Simulation summary

Crystal, Space group, System, Theory, Result
In2Al3P2As3, R3m, -, PET-MAD-S 1.6 (machine-learned potential), lowest ω_opt(Γ) (< 0 if imaginary) 42.56 cm-1; mean κ_lat (T = 300 K) 21.89 W/(m K); in-plane (⊥ c) lattice thermal conductivity at 300 K 27.14 W/(m K); Tr(κL)/3 at 300 K with zero isotopic mass variance 21.92 W/(m K)
S1 Se1 Tl1 Y1, "P6̄m2, hexagonal", -1.2% [0001] uniaxial strain, PET-MAD-S 1.6 (machine-learned potential), lowest ω_opt(Γ) (< 0 if imaginary) 32.87 cm-1